Crystal, Symmetry, Method, Result
triclinic C8H10CuN6S2, P-1, HSE06, calculated direct gap Eg^dir 3.38 eV
triclinic Gd3AgO6, P-1, HSE06, calculated direct gap Eg^dir 2.55 eV
orthorhombic RbCuSe4, P212121, HSE06, calculated direct gap Eg^dir 1.84 eV; calculated Eg^SOC 1.82 eV
Li2Pu2Br7, P-1, HSE06, calculated direct gap Eg^dir 0.69 eV